First-principles data

Crystal & System & Method & Remark & E(adsorbed products) − E(separated reactants) [eV] & ΔEr for non-interacting reactants going to non-interacting products [eV] & E(separated products) − E(separated reactants), with the surface annealed [eV] & by-product desorption energy [eV] \\
\hline
hydroxylated monoclinic ZrO2(-111), with 4.5 bridging OH per nm² & reaction O-H* + Ru(dmpd)2 → O-Ru(dmpd)* + Hdmpd (Ru(dmpd)2 = bis(2,4-dimethylpentadienyl)ruthenium), 1.33 nm² cell & r²SCAN+rVV10 & not checked against measurements & -0.58 & 0.94 & 0.08 & 1.52 \\